cubic K$_2$UZrO$_6$ (Fm$\bar{3}$m) / DFT-HSE06 / calculated band gap: 3.87 eV
NHF6 (R3m, No. 160), start: r²SCAN / GW (G0W0@r2SCAN) / calculated band gap: 8.88 eV
FrGeCl3 (Cmc21) / r2SCAN+rVV10 / calculated band gap: 2.09 eV
cubic Ni$_3$CdN (Pm$\bar{3}$m) / DFT-r2SCAN / calculated band gap: 0.00 eV
orthorhombic NaAuTe (Pnma) / DFT-HSE06 / calculated band gap: 1.67 eV
tetragonal LiTlC$_4$O$_4$ (I$\bar{4}$) / DD-r2SCANH with spin-orbit coupling / calculated band gap: 4.32 eV
monoclinic LuCI (C2/m) / r2SCAN+rVV10 / calculated band gap: 0.00 eV
tetragonal ordered In$_{0.5}$Al$_{0.5}$S (I4/mcm) / DFT-HSE06 / calculated band gap: 0.33 eV
tetragonal Ca$_2$PdH$_5$ (I4mm) / r2SCAN+rVV10 / calculated band gap: 0.00 eV
orthorhombic Cs$_2$GeI$_3$Br (Cmc2$_1$) / DFT-HSE06 / calculated band gap: 1.83 eV
elpasolite Cs2NaLuBr6 (Fm-3m) / DFT-r2SCAN / calculated band gap: 5.07 eV
tetragonal LiGaTiO$_4$ (P4$_1$22) / DFT-HSE06 / calculated band gap: 4.34 eV
hexagonal AuScO$_2$ (P6$_3$/mmc) / r2SCAN+rVV10 / calculated band gap: 2.21 eV
Cs2GeF6 (Fm-3m) / DFT-HSE06 / calculated band gap: 8.75 eV
Na2Li2HfTe4 (C2/m) / DFT-HSE06 / calculated band gap: 1.10 eV
cotunnite-type PbBr$_2$ / DFT-HSE06 / calculated band gap: 4.04 eV; vs experiment: band gap 4.23 eV (from exciton spectrum)